amorphous HfO2 film surface with an areal OH density of 6.7/nm², reaction O-H* + HfCl4 → O-HfCl3* + HCl at a full inhibitor layer of 1,2-ethanedithiol (bound by ethanedithiol + OH* → C2H5S2* + H2O; 3.3 per nm²), less one molecule per cell,, cell footprint 1.19 nm² | ωB97M-V//r2SCAN+rVV10 (remark: not checked against measurements; one patch of a glass that a learned potential made) | reaction energy (from the separated reactants to the separated products) -0.72 eV